Computed values

With DFT (LDA), we obtain for ScBa2NbO6 (P4/mmm) (+1.6% biaxial strain in the (001) plane, other dimensions held) a total energy per atom referenced to zero strain of 8.532 meV per atom and a mean in-plane stress σ∥ (positive = tensile) of 6.397 GPa.

Calculations on HfPtS2Se2 (P2/m) with DFT (LDA) (remark: doubtful: it includes the strain energy of another functional's geometry) yield a formation energy per atom of -1.0 eV atom⁻¹.

With DFT (LDA), we obtain for an atomically thin sheet of IrAsI (remark: doubtful) a vacuum work function of 4.5 eV.

With PET-OMAD-S (machine-learned potential), we obtain for Ga2AlBi3 (P-3m1) a lowest ω_opt(Γ) (< 0 if imaginary) of 21.67 cm-1.